First-principles data

Task: estimate the LDA result for As substituting for S (site 2 of 3) in Sn4S3Se4Te (P3m1) (16.7% As).
Answer: D(E) averaged from about 0.4 eV below to about 0.4 eV above EF 0.263 states/eV per atom

Task: estimate the PBEsol result for a neutral arsenic vacancy (V_As) (site 1 of 4) in InGa₅P₂As₄ (Pm, monoclinic) (cell size N_atoms = 24).
Answer: mean outward displacement of first-shell atoms from the defect site -0.179 Å and largest displacement of a host atom 0.752 Å

Q: What does HSE06@PBE give for sodium at the silver position (Na_Ag) in tetragonal AgGaS₂ (1 in every 8 substituted)?
A: The computed widest band gap in the vicinity of the Fermi level is 2.285 eV and the computed E_LUMO − E_HOMO is 2.285 eV.
In the lab, undoped AgGaS2 (I-42d) shows a band gap of 2.75 eV (298 K).

Q: What does revPBE give for the PtHgPb₄ (100) surface (I422, tetragonal) (11.3 Å thick)?
A: The D(E) averaged from about 0.2 eV below to about 0.2 eV above EF is 0.544 states/eV per atom.

Task: estimate the PBEsol result for the FeCo₂Ni₂ (100) surface (C2/m, monoclinic) (3.5 Å thick).
Answer: E_vac − EF 4.69 eV

Q: What does PBEsol give for a neutral silicon vacancy (V_Si) (next to 4 Si) in Sn₃Si₅ (P4̄3m, cubic) (in the tin-rich limit, using a cell of 32 atoms)?
A: The formation energy is 3.43 eV.

Task: estimate the PBEsol result for the SnSiGe₂ (112̄0) surface (P3m1, trigonal) (4.1 Å film with H-terminated surfaces).
Answer: computed energy gap 2.51 eV

Q: What does LDA give for a nanosheet of W₂Se₃Te (Pmn2₁, orthorhombic) (1-layer-thick film) (remark: doubtful: it includes the strain energy of another functional's geometry)?
A: The heat of formation is -0.41 eV atom⁻¹.